## ordered Si$_{0.5}$Sn$_{0.5}$ (space group I$\bar{4}$m2), at 2 GPa
LAK results
near-Fermi-level density of states (DOS, window half-width ≈ 0.2 eV): 0.362 states/eV per atom
average band velocity magnitude at E$_F$: 12.98 10⁵ m/s

## orthorhombic tridymite (SiO2) (space group C2221), +2% biaxial strain in the (001) plane, other dimensions held
PET-OMAD-S (machine-learned potential) results
lowest optical-branch frequency at the BZ center (negative for an imaginary mode): 40.27 cm⁻¹

## antifluorite dilithium sulfide (space group Fm$\bar{3}$m), +2.4% biaxial strain in the (110) plane
r²SCAN results
strain energy per atom: 4.835 meV/atom
mean biaxial stress (tension positive): 2.163 GPa

## Ag1 Co1 Cu2 (space group C2/m), +3% biaxial strain in the (001) plane
GGA-PBE results
near-Fermi-level density of states (DOS, window half-width ≈ 0.2 eV): 0.900 states/eV per atom
average band velocity magnitude at E$_F$: 2.770 10⁵ m/s
spin polarisation of the electronic states near the Fermi level: -65.04 %
largest on-site spin moment: 1.618 μ_B
strain energy per atom: 9.691 meV/atom
mean biaxial stress (tension positive): 3.920 GPa

## ordered Hf$_{0.5}$Zr$_{0.5}$O$_2$ (space group P$\bar{4}$m2), -3% uniaxial strain along [001], other dimensions held
MACE-MPA-0+D3(BJ) (machine-learned potential) results
strain energy per atom: 10.63 meV/atom
axial stress under uniaxial loading (tensile positive): -10.49 GPa

## Al2 La1 O6 Y1 (space group R32), -0.8% biaxial strain in the (0001) plane
HSE06@PBE results
computed lowest direct bandgap: 6.701 eV

## In2Ga3P5 (space group C2)
PET-MAD-S 1.6+D3(BJ) (machine-learned potential) results
Θ$_D$ (elastic): 362.4 K

## ordered Hf$_{0.2}$Ti$_{0.8}$N (space group R$\bar{3}$m)
GGA-PBEsol results
computed bandgap: 0.00 eV